LDA run on URuB4 (Cmmm) finished: calculated energy gap = 0.00 eV
HSE06 run on SrB2PbO6 (R-3), -1.5% biaxial strain in the (0001) plane finished: (0001) out-of-plane strain = 1.892 %
r²SCAN run on ordered Ta0.5Nb0.5RuNi2 (Pmm2) finished: volume = 12.9 Å³/atom
PBEsol run on Cu3CS4 (I-42m) finished: formation energy per atom = -0.04 eV atom⁻¹
r²SCAN run on FeGaO4 (I41md), +0.8% biaxial strain in the (001) plane finished: lattice parameter a = 6.316 Å, lattice parameter c = 5.762 Å, ρ = 5.478 g cm⁻³, avg. NN distance rNN = 1.833 Å, minimum first-shell coordination distance d_min of Ga = 1.939 Å, longest Ga–X distance (X = first-shell neighbor) = 1.956 Å
CAM-B3LYP run on MnGe4S5 (I4), spins alternating (101) planes finished: calculated energy gap = 2.73 eV
PET-OMat-S (machine-learned potential) run on FeCoPd4Ni10 (C2/m), +1% uniaxial strain along [010] finished: volume = 12.3 Å³/atom
SevenNet-l3i5 (machine-learned potential) run on Nb5MoCo4 (P4/mmm) finished: volume = 15.1 Å³/atom
BEEF-vdW run on BaMgIn3 (I-4m2), +1.5% uniaxial strain along [100] finished: density of states within about 0.2 eV of the Fermi energy = 0.355 states/eV per atom, ΔE vs. the undeformed cell = 1.047 meV atom⁻¹, σ_uniaxial (tensile > 0) = 0.685 GPa
rev-vdW-DF2 run on Ge8SiC7 (P3m1), +1.6% biaxial strain in the (0001) plane finished: volume = 14.2 Å³/atom
v2-sregTM run on RaSr2PdO5 (Immm), +0.8% uniaxial strain along [010] finished: density of states within about 0.2 eV of the Fermi energy = 0.243 states/eV per atom
HSEsol+SOC run on SrCd6ZnAg3 (Amm2), at 6 GPa finished: density of states within about 0.4 eV of the Fermi energy = 0.338 states/eV per atom
r²SCAN run on Ti3Nb3Pb2 (R32) finished: magnetization M = 0.28 μ_B/atom
r²SCAN run on ScPt5As (P4/mmm), on the lattice of ScPt5P finished: density of states within about 0.2 eV of the Fermi energy = 0.187 states/eV per atom, G_VRH = 93.35 GPa, Hill-averaged Young's modulus = 249.8 GPa, single-crystal elastic constant C11 = 361.7 GPa, single-crystal elastic constant C12 = 212.1 GPa, single-crystal elastic constant C13 = 201.2 GPa
SG4 run on ZrNbGaC (P-3m1), P3m1 order with 0% unlike pairs finished: density of states within about 0.4 eV of the Fermi energy = 0.369 states/eV per atom
TASK run on PuRh2Si2 (I4/mmm), +3% biaxial strain in the (100) plane, other dimensions held (remark: not the ground state) finished: density of states within about 0.2 eV of the Fermi energy = 0.585 states/eV per atom, spin polarization near the Fermi level = 44.56 %, maximum spin magnetic moment on a single atom = 5.353 Bohr magnetons